First-principles data

formula, system, functional, remark, result
near-interfacial nitrogen vacancy in the Al2O3/Al0.25Ga0.75N(0001) system, "z = 1.5 Å into the Al0.25Ga0.75N from interface 1, Al0.25Ga0.75N Ga face (0001) against Al2O3, coordinated by 1 Al and 3 Ga", HISS, one site in one model; a metastable level in HSE06; the same calculation in HSE06 missed its lab check, 0/-1 trap level above the Al0.25Ga0.75N valence band edge 3.88 eV
V_N near the Si3N4/Al0.25Ga0.75N interface on the polar faces of Al0.25Ga0.75N, "Si3N4/Al0.25Ga0.75N interface #2 (N-polar, (000-1)), 1.4 Å on the amorphous Si3N4 side, bonded to 3 Si", DFT-HSE06, one site in one model; a metastable level; this method missed its lab check, "+1/0 trap level above the Al0.25Ga0.75N valence band edge 3.53 eV; E_CBM(Al0.25Ga0.75N) − ε(+1/0) 0.19 eV; E(+1/0) − EV, with EV of amorphous Si3N4 2.98 eV; energy from the +1/0 transition level up to the amorphous Si3N4 CBM 1.46 eV"
"near-interface Ga dangling bond backed by three N, SiO2 on the polar faces of Al0.25Ga0.75N", "cation-polar (0001) Al0.25Ga0.75N/SiO2 interface #1, site 0.5 Å into Al0.25Ga0.75N", DFT-HSE06, one site in one model; this method failed its lab check on Si and SiC, "+1/0 trap level above the Al0.25Ga0.75N valence band edge 3.16 eV; E_CBM(Al0.25Ga0.75N) − ε(+1/0) 0.56 eV; E(+1/0) − EV, with EV of amorphous SiO2 4.14 eV; energy from the +1/0 transition level up to the amorphous SiO2 CBM 3.33 eV; 0/-1 trap level above the Al0.25Ga0.75N valence band edge 3.67 eV; E_CBM(Al0.25Ga0.75N) − ε(0/-1) 0.05 eV"